DFT results

When La$_2$CrVO$_6$ in P2$_1$/c, #14 is calculated with r2SCAN+U, the density is 6.61 g/cm³ and the energy above competing phases is 0 meV/atom.

When MgHf3Os2Cu in I4mm is calculated with r2SCAN, the volume is 17.9 Å³ per atom.